DFT results

1. Σ5 (210)[001] symmetric tilt grain boundary in rutile TiO2: DFT (PBEsol) (remark: not checked against measurements; may depend on the cell's size; a lower structure may exist) W_sep 1.03 J m-2
2. amorphous In-Ga oxide (In:Ga = 2:1), O atom (bonded to 3 In and 1 Ga at 2.00 to 2.44 Å), defect-free, quenched sample 2: r²SCAN with semicore states (remark: such values missed their lab check; a learned potential made the glass) C_Q (e²qQ/h) of ¹⁷O 3.19 MHz
3. c-silicon, Mg_Si defect, defect charge -2, local symmetry Td: RPBE at r²SCAN's lattice mean Mg–Si distance over 4 neighbors of the defect Mg atom in a 64-site cell with one k-point 2.484 angstrom
4. junction formed by Os2Al3-type Ru2Al3(110) on bcc W(110), from bottom to top, interface supercell of 13:3 surface cells, strain no more than 2%, close-packed rows 1° off those of the crystal before: r2SCAN meta-GGA (remark: an idealized interface) interface interlayer spacing, W below, Ru2Al3 above 2.31 angstrom, minimum W–Al distance across the lower W/upper Ru2Al3 interface 2.67 angstrom, minimum W–Ru distance across the lower W/upper Ru2Al3 interface 2.57 angstrom
5. HF2⁻-induced cleavage in water of the Si-Cl bond of Si(OSiH3)2(OH)-Cl (a model cluster for SiO2 containing Cl residues), with 3 extra explicit water molecules and 1 M etchant, via an associative route other than the lowest route identified: ωB97M-V/SMD//B3LYP-D4 (remark: this method missed its lab check) Gibbs free energy barrier at 25 °C (largest rise from the reactants or any preceding minimum) 38.5 kJ/mol
6. O vacancy with added 2 H near the interface of amorphous Al2O3 on β-Ga2O3(-201), a-Al2O3 side of interface 1, d = 1.1 Å: r2SCAN meta-GGA (remark: one site in one model; a lower structure may be missing; includes a wider rearrangement of the stack; not checked against measurements) Eb relative to 2 free H atoms (positive if bound), at fixed charge q = +2 5.27 eV, binding energy (positive if bound) relative to 2 free H atoms (Fermi level at mid-gap of β-Ga2O3) 5.27 eV
7. SiO2 on Si(001) (model 3), mean line of the regular Si atoms inside the amorphous SiO2 in a stack: r²SCAN ΔSCF on HSE06 geometries (remark: one small model of the interface; includes this model's interface dipole) XPS binding energy of Si 2p with respect to the silicon valence band edge, calibrated to a single experimental line 103.57 eV
8. OsAl [Pm-3m], F migration by the interstitial mechanism, at the highest saddle for diffusion in three dimensions, F next to 2 Al and 3 Os: r2SCAN meta-GGA lower F vibrational frequency ħω normal to the jump path in a rigid host lattice 48 meV, higher vibrational energy ħω of F perpendicular to the migration path (host atoms fixed) 66 meV
9. the aqueous conversion of [Ga(C2H3O2)2(H2O)4]⁺ (octahedral, singlet, ligand bound by 2 carboxyl O) to [Ga(C2H3O2)2(H2O)3]⁺ (octahedral, singlet, ligand bound by 3 carboxyl O), balanced by liquid water; ligand, in any protonation state: acetate: ωB97M-V/SMD//B3LYP-D4 with no outer waters (remark: not checked against measurements) standard-state Gibbs free energy change (25 °C) 3.2 kJ/mol
10. bare RuAl (110) substrate, surface Al atom (bonded to 6 Ru and 3 Al, and to C and Mo of the adsorbate; level with the adsorbate-free surface's top heavy atom; one of 2 alike) beside intact adsorbed Mo(CO)6, areal coverage of 1.00 per square nanometer: r²SCAN ΔSCF on r²SCAN+rVV10 geometries (remark: its lab check passed, but had no case like this; at best metastable, as a reacted form is lower) EB(Al 2p3/2) − EB(substrate Al 2p3/2) 0.51 eV, initial-state contribution to the substrate-referenced aluminum 2p3/2 binding-energy shift 0.61 eV, Al 2p3/2 core-level shift from the substrate line (final-state part only) -0.10 eV
11. bond-breaking step that turns adsorbed Al(CH3)3Cl into adsorbed Al(CH3)3 plus chlorine adatom on Al/Rh-terminated RhAl(110): harmonic transition-state theory on RPBE//rev-vdW-DF2 (remark: a pose with a barely broken bond is lower) log10 of the rate constant of the forward reaction in s⁻¹ at 200 °C 11.4, log10 of the rate constant of the forward reaction in s⁻¹ at 300 °C 11.6, log10 of the rate constant of the forward reaction in s⁻¹ at 400 °C 11.7
12. an extra Na atom in amorphous Si4O5N2, charge 0, mean over cells' lowest sites: r²SCAN+rVV10 on r²SCAN geometries (remark: not checked against measurements; a learned potential made the glass; charge or spin leaves the guest in some cells) formation energy in the Na-rich limit (bulk Na reference) -1.18 eV, E_sol vs. isolated Na atom -2.31 eV
13. free-standing (110) slab of polar orthorhombic (Pca21) Hf0.5Zr0.5O2 with 5 cation layers, Ps along c, interleaved Hf and Zr atomic layers, nothing adsorbed: r²SCAN+rVV10 (remark: not checked against measurements; the k-mesh can miss a band edge) electron affinity Eea of the termination with the higher vacuum energy, using the bulk conduction band edge 1.84 eV, electron affinity measured from the bulk EC to the lower of the two surface vacuum levels 1.58 eV
14. parallel bilayer of HfS2 on H-MoTe2 in AbA CaB stacking, stacking listed bottom to top, anions in uppercase, layers strained to a common in-plane lattice constant: HSE06 on r²SCAN+rVV10 geometries (remark: not checked against measurements) valence-band maximum (VBM) at K vs. vacuum above the slab -5.201 eV, layer-projected weight of the valence band maximum (VBM) on layer 1 from the bottom 100 %, layer-projected weight of the valence band maximum (VBM) on layer 2 from the bottom 0.00 %, vacuum-aligned CBM at M (top-side vacuum reference) -5.008 eV, share of the CBM partial charge density in layer 1 from the bottom 0.00 %, share of the CBM partial charge density in layer 2 from the bottom 100 %
15. gaseous WO(OMe)2, name: dimethoxooxotungsten: B2GP-PLYP-D3(BJ)//ωB97X-D3(BJ) (remark: not checked against measurements) vertical ionization potential 7.29 eV, adiabatic ionization energy 7.14 eV, adiabatic electron affinity (AEA) 0.39 eV, anion VDE 1.12 eV
16. gaseous WCp2H2: ωB97M-V//PBE0-D3(BJ) ground-state multiplicity 1